Calculated properties

Crystal & Space group & Functional & Result & expt. \\
\hline
PdSeO$_{4}$ & C2/c, #15 & r²SCAN & density 4.49 g/cm^3; decomposition energy ΔE$_{d}$ (compound minus competing phases) 77 meV atom⁻¹; energy of cohesion 3.55 eV/atom & - \\
FeBrCl & P222$_{1}$, #17 & r²SCAN & density 3.34 g/cm^3; decomposition energy ΔE$_{d}$ (compound minus competing phases) 51 meV atom⁻¹; energy of cohesion 3.29 eV/atom & - \\
Ca$_{2}$Y$_{3}$Pb$_{3}$ & P6$_{3}$/mcm, #193 & PBE & density 6.56 g/cm^3; energy of cohesion 3.70 eV/atom; DOS at the Fermi level 0.42 per eV per atom & - \\
LaScSi & I4/mmm, #139 & r²SCAN & density 4.57 g/cm^3; decomposition energy ΔE$_{d}$ (compound minus competing phases) -30 meV atom⁻¹; energy of cohesion 4.91 eV/atom; DOS at the Fermi level 0.55 per eV per atom & - \\
LaAu3O6 & C2/m & r2SCAN+rVV10 & density 9.27 g/cm^3; energy of cohesion 4.41 eV/atom & - \\
Li$_{6}$CaCeN$_{4}$ & P2/m, #10 & r²SCAN & density 3.79 g/cm^3; decomposition energy ΔE$_{d}$ (compound minus competing phases) 43 meV atom⁻¹; energy of cohesion 3.66 eV/atom & - \\
B2 PdBe & Pm-3m & PBE & density 8.47 g/cm^3; decomposition energy ΔE$_{d}$ (compound minus competing phases) -139 meV atom⁻¹; energy of cohesion 4.30 eV/atom; DOS at the Fermi level 0.34 per eV per atom & density = 8.54 g/cm³ (X-ray density) \\
TaAlB4 & P6/mmm & r²SCAN & density 7.90 g/cm^3; energy of cohesion 6.43 eV/atom; DOS at the Fermi level 0.115 per eV per atom & - \\
orthorhombic SnSe & Pnma, #62 & r2SCAN+rVV10 & density 6.10 g/cm^3; decomposition energy ΔE$_{d}$ (compound minus competing phases) 5 meV atom⁻¹; energy of cohesion 3.56 eV/atom & density = 6.179 g/cm³ (orthorhombic, 300 K), cohesive energy = 619 kJ/mol, or 3.21 eV per atom (heats of formation) \\
Rh(AsF$_{6}$)F$_{2}$ & P$\bar{1}$, #2 & r2SCAN+rVV10 & density 4.18 g/cm^3; decomposition energy ΔE$_{d}$ (compound minus competing phases) 17 meV atom⁻¹; energy of cohesion 3.66 eV/atom & - \\
Ca$_{2}$CdBr$_{6}$ & P$\bar{3}$1m, #162 & vdW-DF3-opt2 & density 4.04 g/cm^3 & - \\
CuHgSBr & Pbam, #55 & r²SCAN & density 6.58 g/cm^3; decomposition energy ΔE$_{d}$ (compound minus competing phases) 17 meV atom⁻¹; energy of cohesion 2.55 eV/atom & CuHgSBr (orthorhombic): density = 6.57 g/cm³ (298 K) \\
Rh$_{5}$VTe$_{2}$S$_{2}$ & P4mm, #99 & r2SCAN+rVV10 & density 8.55 g/cm^3; energy of cohesion 4.87 eV/atom; DOS at the Fermi level 0.528 per eV per atom & - \\
KNa$_{2}$Sc$_{2}$O$_{4}$F & R$\bar{3}$m, #166 & BEEF-vdW & density 3.28 g/cm^3 & - \\
Pd$_{9}$P & P$\bar{6}$2m, #189 & r²SCAN & density 10.63 g/cm^3; decomposition energy ΔE$_{d}$ (compound minus competing phases) 49 meV atom⁻¹; energy of cohesion 4.21 eV/atom; DOS at the Fermi level 0.62 per eV per atom & - \\
Na$_{2}$Sn(OH)$_{6}$ & R$\bar{3}$, #148 & r2SCAN+rVV10 & density 3.19 g/cm^3; decomposition energy ΔE$_{d}$ (compound minus competing phases) 9 meV atom⁻¹; energy of cohesion 3.91 eV/atom & density = 3.06 g/cm³ \\